formula, symmetry, case, functional, remark, result, measured
ZnSi7AsP, R3m, -, r2SCAN, -, E_f -0.08 eV/atom, -
antiperovskite K3OI, -, -, r2SCAN+rVV10, -, calculated density 2.99 g cm⁻³; decomposition energy (negative if stable) -4 meV/atom; cohesive energy (E_coh) 2.85 eV/atom, -
BaPr4Ni5, Cmcm, -, PBEsol, 4f levels left out, computed E_gap 0.00 eV, -
"SiH2(NMe2)2, 100 °C", -, -, B3LYP-D3(BJ) saddle energies with OrbMol vibrations in transition-state theory, -, log₁₀(selectivity for oxide) 9.38, -
USn3, Pm-3m, -, r2SCAN, -, calculated density 9.67 g cm⁻³; decomposition energy (negative if stable) -12 meV/atom; cohesive energy (E_coh) 4.06 eV/atom; N(EF) 0.75 per eV per atom, density 10 g/cm³ (X-ray diffraction)
LiMg2TcH6, R-3, -, r2SCAN, -, computed E_gap 2.83 eV, -
HgSn7F32, P4/mmm, -, optB86b-vdW, -, mean atomic volume 13.6 Å³ per atom, -
"aluminum-doped 4H-SiC with a doping concentration of 10^20.7 cm⁻³, grown at 2200 °C, an anion share of 1 and a hydrogen pressure of 10^−1 bar", -, -, HSE06 defect energies in mass action, "hydrogen from H2 or its compound with the anion, whichever gives it the lower chemical potential", log10 of the hole concentration in cm⁻³ 20.36; supersaturation of the dopant 0.460 eV, -
PdTl, Pm-3m, (111) surface, r2SCAN+rVV10, -, surface energy γ 0.93 J/m², -
vacancy-ordered double perovskite Rb2TeCl6, Fm-3m, -, r2SCAN+rVV10, -, calculated density 3.25 g cm⁻³; decomposition energy (negative if stable) -87 meV/atom; cohesive energy (E_coh) 2.90 eV/atom, density 3.146 g/cm³
Rb3Ag3As2, R-3m, -, r2SCAN+rVV10, -, mean atomic volume 29.1 Å³ per atom, -
"Si: the Si(001) surface with 2 Cl and 2 Ge added, structure a6615d", -, -, PBEsol, -, energy change from the start -1.27 eV, -